According to HSE06 ΔSCF on r²SCAN geometries, an O atom (of a hydroxyl; neighbours Ga at 1.95 Å (which has 5 O), Zn at 2.03 Å (5 O), In at 2.26 Å (5 O); H at 1.009 Å; 1.01 Å from the defect) at an O vacancy holding two H (charge +2; as one H on metal and a hydroxyl; the missing O was bonded to 2 In, 1 Ga and 1 Zn; nearest metals Ga at 2.0 Å, In at 2.2 Å, Zn at 2.5 Å, In at 2.5 Å and Zn at 3.2 Å) in amorphous InGaZnO$_{4}$ (remark: a learned potential made the glass; without the cell's charged background, about 0.2 eV higher per unit of positive charge) has an O 1s chemical shift in binding energy, referenced to the average of all O sites in the defect-free film of 1.37 eV.

At the r²SCAN ΔSCF level, an O atom (of a hydroxyl; neighbours Zn at 1.97 Å (which has 4 O), Zn at 2.02 Å (4 O), In at 2.24 Å (6 O); H at 1.006 Å; 1.01 Å from the defect) at interstitial H (charge +1; as a hydroxyl; nearest metals Zn at 2.2 Å, Ga at 2.4 Å, Zn at 2.4 Å, In at 2.6 Å and In at 2.8 Å) in amorphous In-Ga-Zn-O (In:Ga:Zn = 2:1:1) (remark: a learned potential made the glass; without the cell's charged background, about 0.2 eV higher per unit of positive charge) shows an O 1s chemical shift in binding energy, referenced to the average of all O sites in the defect-free film of 1.62 eV.

At the r²SCAN ΔSCF level, an O atom (neighbours Ga at 1.85 Å (which has 4 O), Zn at 1.92 Å (4 O), Zn at 2.15 Å (4 O), Zn at 2.19 Å (4 O); 3.6 Å from the defect) at an O vacancy holding one H (charge -1; as H on metal; the missing O was bonded to 1 In, 1 Ga and 1 Zn; nearest metals Ga at 1.8 Å, Zn at 2.0 Å, In at 2.5 Å, Zn at 3.0 Å and Zn at 3.3 Å) in amorphous In-Ga-Zn-O (In:Ga:Zn = 2:1:2) (remark: not checked against measurements; a learned potential made the glass; it may ionize in a larger cell; metals trap two of the electrons, and in HSE06 such forms are almost never as stable as charge +1; includes a lasting rearrangement of the glass; without the cell's charged background, about 0.2 eV higher per unit of positive charge) shows an O 1s chemical shift in binding energy, referenced to the average of all O sites in the defect-free film of 0.63 eV.

According to r²SCAN ΔSCF, an O atom (neighbours In at 2.16 Å (which has 5 O), In at 2.19 Å (5 O), In at 2.24 Å (5 O); 2.52 Å from the defect) at an O vacancy holding one H (charge -1; as H on metal; the missing O was bonded to 3 In; nearest metals In at 1.4 Å, In at 1.9 Å, In at 2.3 Å, In at 3.1 Å and In at 3.8 Å) in amorphous In$_{2}$O$_{3}$ (remark: not checked against measurements; a learned potential made the glass; metals trap two of the electrons, and in HSE06 such forms are almost never as stable as charge +1; without the cell's charged background, about 0.2 eV higher per unit of positive charge) has an O 1s chemical shift in binding energy, referenced to the average of all O sites in the defect-free film of -1.20 eV.

At the PBEsol ΔSCF on r²SCAN+rVV10 geometries level, an O atom (in CH3O3S; bonded to S, and to La of the surface; accepting an H bond from O) of the adsorbed product of the step OH* + MeSO3H → O3SMe* + H2O on hydroxyl-covered hexagonal La$_{2}$O$_{3}$(0001) bearing 10.0 OH groups per square nanometer (θ = 0.83 nm⁻²) (remark: its lab check passed, but had no case like this; one of several forms of this termination; the surface is metastable, as it has a lower form; the substrate's O line converged slowly; the product may have lower forms; a little less sure, as it converged slowly) shows a binding energy offset of the oxygen 1s photoemission peak from the substrate's own peak of 3.79 eV.

At the HSE06 ΔSCF on r²SCAN+rVV10 geometries level, an O atom (bonded to 2 H, and to Hf of the surface; donating an H bond to O) of intact adsorbed H2O on amorphous HfO2 with 6.7 OH per nm² (coverage 0.84 per nm²) (remark: not checked against measurements; one small patch, and a learned potential made the glass) shows an O 1s core-level shift with respect to O bound to 2 H atoms in gaseous H$_{2}$O of -2.01 eV.

At the HSE06 ΔSCF on r²SCAN geometries level, an O atom (neighbours Ga at 1.91 Å (which has 4 O), Ga at 1.92 Å (5 O), In at 2.18 Å (6 O); 3.41 Å from the defect) at an O vacancy (charge +2; the missing O was bonded to 4 In; nearest metals In at 2.0 Å, In at 2.2 Å, In at 2.5 Å, Ga at 3.2 Å and In at 3.5 Å) in amorphous In-Ga oxide (In:Ga = 1:2) (remark: not checked against measurements; a learned potential made the glass; includes a lasting rearrangement of the glass; without the cell's charged background, about 0.2 eV higher per unit of positive charge) shows an O 1s chemical shift in binding energy, referenced to the average of all O sites in the defect-free film of 0.95 eV.

According to PBEsol ΔSCF on HSE06 geometries, an O atom (bonded to 1 C at 1.47 Å and 1 Si at 1.65 Å with an angle of 128°; 1.2 Å into the amorphous SiO2 from the interface) in a stack of 4H-SiC(1-100) with an overlayer of SiO$_{2}$ (remark: atoms' shifts narrowly missed their lab check; one small model of the interface) has a ΔE$_{B}$(O 1s) referenced to the average line position inside the a-SiO$_{2}$ layer of -0.32 eV, an initial-state O 1s CLS (vs. a-SiO$_{2}$ interior average) of 0.60 eV and an electronic relaxation contribution to the O 1s BE shift from the average over interior oxygen atoms of the amorphous SiO$_{2}$ of -0.92 eV.

According to HSE06 ΔSCF on r²SCAN geometries, an O atom (neighbours Ga at 1.82 Å (which has 3 O), Ga at 1.87 Å (4 O), Ga at 1.98 Å (4 O); 2.84 Å from the defect) at an O vacancy holding one H (charge +1; as H on metal; the missing O was bonded to 2 Ga and 1 Zn; nearest metals Ga at 2.0 Å, Ga at 2.0 Å, Zn at 2.9 Å, Ga at 3.2 Å and Ga at 3.3 Å) in amorphous In-Ga-Zn-O (In:Ga:Zn = 1:3:2) (remark: not checked against measurements; a learned potential made the glass; without the cell's charged background, about 0.2 eV higher per unit of positive charge) has an O 1s chemical shift in binding energy, referenced to the average of all O sites in the defect-free film of 0.68 eV.

At the r²SCAN ΔSCF level, an O atom (bonded to 3 Hf at 2.12 to 2.18 Å and 1 Ti at 2.25 Å; 5.1 Å from the defect's centre; 2.2 Å into the monoclinic HfO2(010) from the electrode's outer plane) at an O vacancy (4.2 Å into the monoclinic HfO2(010) from the electrode's outer plane) in a stack of TiN(001)/monoclinic HfO$_{2}$(010)/TiN(001) capacitor (remark: atoms' shifts narrowly missed their lab check; one small model of the interface; the stack has a lower, rebuilt form; atoms move off their sites) shows an E$_{B}$(O 1s, with defect) − E$_{B}$(O 1s, same atom without defect) of 0.85 eV.

At the PBEsol ΔSCF on r²SCAN+rVV10 geometries level, an O atom (in C2CoNO3; bonded to C, and to Ru of the surface) of reacted Co(CO)3(NO) (split into C2CoNO3 (on Al and Ru) and CO (on Ru)) on bare (110) face of RuAl (θ = 1.00 nm⁻²) (remark: not checked against measurements; other products may be lower) shows an O 1s binding energy shift relative to O bonded to C in gas-phase Co(CO)$_{3}$(NO) (work function of the adsorbate-free surface added) of -4.24 eV.

According to r²SCAN ΔSCF on HSE06 geometries, an O atom (bonded to 1 Ga at 1.81 Å, 1 Zn at 1.88 Å and 1 In at 2.16 Å; 1.7 Å into the amorphous InGaZnO4 from the interface) in a stack of Al$_{2}$O$_{3}$ on InGaZnO$_{4}$ (both amorphous) (remark: atoms' shifts narrowly missed their lab check; one small model of the interface) has a ΔE$_{B}$(O 1s) referenced to the average line position inside the a-InGaZnO$_{4}$ layer of -0.64 eV.

According to r²SCAN ΔSCF on HSE06 geometries, an O atom (bonded to 1 H at 0.97 Å, 1 Al at 1.96 Å and 2 In at 2.19 to 2.46 Å; bonded to the added H; 0.5 Å into the amorphous Al2O3 from the interface) at interstitial H (charge +1; 1.2 Å into the amorphous Al2O3 from the interface) in a stack of amorphous Al2O3 on amorphous In3GaZn2O8 (remark: atoms' shifts narrowly missed their lab check; one small model of the interface; includes a wider rearrangement of the stack; includes this model's interface dipole) has an E$_{B}$ − ⟨E$_{B}$⟩ for O 1s (average taken inside the amorphous In$_{3}$GaZn$_{2}$O$_{8}$ without the defect) of 2.12 eV.

At the PBEsol ΔSCF on r²SCAN geometries level, a Sc$_\text{Zr}$ center in monoclinic zirconia (charge -1, atom: O with 2 Zr at 2.03 to 2.12 Å and 1 Sc at 2.07 Å, 2.1 Å from the defect) (remark: such values missed their lab check) shows an O 1s BE shift referenced to the same crystallographic site in the pristine host of -0.45 eV and an O 1s core-level shift with respect to the site-averaged pristine bulk value of -0.67 eV.

According to LAK ΔSCF on r²SCAN geometries, an O atom (neighbours Zn at 1.84 Å (which has 3 O), Zn at 2.01 Å (5 O), In at 2.18 Å (6 O), In at 2.22 Å (6 O); 3.13 Å from the defect) at an O vacancy (charge +2; the missing O was bonded to 1 Ga and 2 Zn; nearest metals Zn at 2.4 Å, Zn at 2.5 Å, Ga at 2.7 Å, In at 2.9 Å and Ga at 3.4 Å) in amorphous In-Ga-Zn oxide (In:Ga:Zn = 5:1:3) (remark: not checked against measurements; a learned potential made the glass; without the cell's charged background, about 0.2 eV higher per unit of positive charge) has an O 1s chemical shift in binding energy, referenced to the average of all O sites in the defect-free film of 0.24 eV.

At the HSE06 ΔSCF on r²SCAN geometries level, the O atom (of those within 4 Å) whose 1s level changes most at an O vacancy (charge +2) in indium zinc oxide (amorphous, 1 In per 5 Zn) (remark: not checked against measurements; a learned potential made the glass; without the cell's charged background, about 0.2 eV higher per unit of positive charge; some sites include a lasting rearrangement of the glass) shows an avg. ΔBE(O 1s) (8 sites, vs. mean O BE of the defect-free film) of 0.10 eV, an O 1s chemical shift with respect to the average O 1s binding energy in the defect-free film, lowest of 8 sites of -0.68 eV, an O 1s BE shift vs. the defect-free film's O mean (highest of 8 sites) of 0.74 eV, a site-averaged oxygen 1s core-electron binding energy shift (ΔCEBE) for the 3 sites bonded to 1 indium and 3 zinc atoms, relative to the oxygen mean in the defect-free film of 0.26 eV and a site-averaged O 1s CLS in 4-fold zinc coordination (4 sites, site BE minus mean O BE in the defect-free film) of 0.17 eV.

According to PBEsol ΔSCF on HSE06 geometries, an O atom (bonded to 2 Si at 1.60 Å with an angle of 156°; 2.9 Å from the defect's centre; 4.6 Å into the amorphous SiO2 from the interface) at an O dangling bond (backed by one Si) with F in place of the O (charge 0; 5.4 Å into the amorphous SiO2 from the interface) in a stack of Si(001) with an overlayer of SiO$_{2}$ (model 3) (remark: atoms' shifts narrowly missed their lab check; one small model of the interface) has an E$_{B}$ − ⟨E$_{B}$⟩ for O 1s (average taken inside the amorphous SiO$_{2}$ without the defect) of -0.11 eV, an initial-state component of the O 1s binding-energy shift, referenced to the average peak position inside the pristine a-SiO$_{2}$ of -0.12 eV and a ΔBE(O 1s), final-state component, w.r.t. avg. BE inside defect-free a-SiO$_{2}$ of 0.01 eV.

According to HSE06 ΔSCF on r²SCAN+rVV10 geometries, an O atom (in C5H13O2Si; bonded to C and Si; one of 2 alike) of the adsorbed product of the step Si-H* + Si(nPr)(OMe)3 → Si-Si(nPr)(OMe)2* + MeOH on hydrogen-passivated Si(100)-2×1 surface with a single H on every dimer atom (θ = 0.85 nm⁻²) (remark: not checked against measurements; the product may have lower forms) has a core-level O 1s binding-energy shift (relative to O bonded to C and Si in gaseous Si(nPr)(OMe)3) of -1.15 eV.

According to r²SCAN ΔSCF, an O atom (neighbours Ga at 1.93 Å (which has 5 O), Zn at 1.96 Å (4 O), Zn at 2.02 Å (4 O), In at 2.20 Å (4 O); 3.29 Å from the defect) at an O vacancy holding one H (charge -1; as H on metal; the missing O was bonded to 3 In; nearest metals In at 1.8 Å, In at 2.0 Å, In at 2.5 Å, Zn at 2.6 Å and In at 3.6 Å) in amorphous In-Ga-Zn-O (In:Ga:Zn = 3:1:1) (remark: not checked against measurements; a learned potential made the glass; metals trap two of the electrons, and in HSE06 such forms are almost never as stable as charge +1; without the cell's charged background, about 0.2 eV higher per unit of positive charge) has an O 1s chemical shift in binding energy, referenced to the average of all O sites in the defect-free film of -0.49 eV.

At the r²SCAN ΔSCF on r²SCAN+rVV10 geometries level, an O atom (in a molecule with no bond to the surface; bonded to H and C; donating an H bond to O) of intact adsorbed hexafluoroacetylacetone (enol) on amorphous SiO2 with 4.1 OH per nm² (coverage 0.69 per nm²) (remark: not checked against measurements; one small patch, and a learned potential made the glass; the surface is metastable, as it has a lower form) shows a core-level O 1s binding-energy shift (relative to O bonded to H and C in gaseous Hhfac) of -0.45 eV, an initial-state part of the O 1s shift (relative to O bonded to H and C in gaseous Hhfac) of 0.22 eV and a final-state (screening) part of the O 1s shift (relative to O bonded to H and C in gaseous Hhfac) of -0.67 eV.

At the r²SCAN ΔSCF level, V$_\text{O}$–In$_\text{Zn}$ in zinc oxide (charge +1, atom: O with 3 Zn at 1.99 to 2.00 Å and 1 In at 2.13 Å, 2.1 Å from the defect) (remark: such values missed their lab check) shows an O 1s core-level shift (CLS) referenced to the ideal bulk crystal of 0.42 eV, an initial-state component of the oxygen 1s XPS chemical shift, referenced to the defect-free host of 0.58 eV and a final-state relaxation contribution to the O 1s BE shift from the perfect-lattice value of -0.16 eV.

According to PBEsol ΔSCF on r²SCAN geometries, Y on Al's site in α-Al2O3 (R-3c) (charge 0, atom: O with 4 Al at 1.87 to 2.05 Å, 3.1 Å from the defect) (remark: such values missed their lab check) has an O 1s core-level shift (CLS) referenced to the ideal bulk crystal of 0.04 eV.

At the LAK ΔSCF on r²SCAN geometries level, an O atom (neighbours In at 2.09 Å (which has 5 O), In at 2.12 Å (5 O), In at 2.20 Å (6 O); H at 2.30 Å; 2.3 Å from the defect) at interstitial H (charge -1; as H on metal; nearest metals Zn at 1.6 Å, In at 1.9 Å, In at 2.4 Å, In at 3.1 Å and In at 3.2 Å) in amorphous In-Ga-Zn-O (In:Ga:Zn = 4:2:3) (remark: not checked against measurements; a learned potential made the glass; usually not the lowest form at this charge; includes a lasting rearrangement of the glass; without the cell's charged background, about 0.2 eV higher per unit of positive charge) shows an O 1s chemical shift in binding energy, referenced to the average of all O sites in the defect-free film of -0.85 eV.

At the r²SCAN ΔSCF level, an O atom (of a hydroxyl; neighbours In at 2.08 Å (which has 5 O), In at 2.13 Å (6 O); H at 0.970 Å; 0.97 Å from the defect) at interstitial H (charge +1; as a hydroxyl; nearest metals In at 2.5 Å, In at 2.7 Å, Ga at 2.7 Å, In at 2.8 Å and In at 2.9 Å) in amorphous In-Ga-Zn oxide (In:Ga:Zn = 10:1:1) (remark: a learned potential made the glass; includes a lasting rearrangement of the glass; without the cell's charged background, about 0.2 eV higher per unit of positive charge) shows an O 1s chemical shift in binding energy, referenced to the average of all O sites in the defect-free film of 1.44 eV.

According to PBEsol ΔSCF on r²SCAN+rVV10 geometries, an O atom (bonded to H and C, and to Ge of the surface) of intact adsorbed iPrOH on clean Ge(100)-p(2×2) surface with asymmetric dimers (θ = 0.78 nm⁻²) (remark: not checked against measurements) has a core-level O 1s binding-energy shift (relative to O bonded to H and C in gaseous iPrOH) of -0.23 eV.

According to LAK ΔSCF on r²SCAN geometries, an O atom (neighbours Zn at 1.93 Å (which has 3 O), Zn at 2.00 Å (4 O), In at 2.09 Å (5 O), In at 2.13 Å (6 O); 2.77 Å from the defect) at an O vacancy holding one H (charge +1; as H on metal; the missing O was bonded to 2 In and 2 Zn; nearest metals Zn at 1.8 Å, Zn at 2.3 Å, In at 2.5 Å, In at 2.6 Å and Zn at 2.8 Å) in amorphous In-Zn oxide (In:Zn = 1:3) (remark: not checked against measurements; a learned potential made the glass; without the cell's charged background, about 0.2 eV higher per unit of positive charge) has an O 1s chemical shift in binding energy, referenced to the average of all O sites in the defect-free film of -0.21 eV.

At the HSE06 ΔSCF level, an O atom (bonded to 2 Ga at 1.86 to 1.89 Å, 1 Hf at 2.26 Å and 1 In at 2.34 Å; 3.3 Å from the defect's centre; 2.0 Å into the amorphous InGaZnO4 from the interface) at interstitial H (charge +1; 0.4 Å into the amorphous HfO2 from the interface) in a stack of HfO$_{2}$ on InGaZnO$_{4}$ (both amorphous) (remark: atoms' shifts narrowly missed their lab check; one small model of the interface; includes a wider rearrangement of the stack) shows an E$_{B}$(O 1s, with defect) − E$_{B}$(O 1s, same atom without defect) of 0.67 eV.

According to r²SCAN ΔSCF on r²SCAN+rVV10 geometries, an O atom (in ClMoO2; bonded to Mo, and to Ti of the surface) of the adsorbed product of the step O-H* + MoO2Cl2 → O-MoO2Cl* + HCl on surface-hydroxylated anatase TiO$_{2}$(001) (4.7 OH_t/nm²) (θ = 0.78 nm⁻²) (remark: not checked against measurements; the real surface's full reconstruction is left out; the product may have lower forms) has an O 1s CLS vs. Mo-bonded O in gas-phase MoO$_{2}$Cl$_{2}$ of -2.20 eV, an initial-state contribution to the O 1s core-level shift relative to O bonded to Mo in gas-phase MoO$_{2}$Cl$_{2}$ of -0.61 eV and a final-state component ΔE$_{final}$ of the O 1s shift from O bonded to Mo in MoO$_{2}$Cl$_{2}$ gas of -1.59 eV.